rSCAN gives a KInTe2(101) slab in I4/mcm, tetragonal (5.7 Å thick film) (remark: doubtful: it includes the strain energy of another functional's geometry) a surface energy of 0.16 J/m².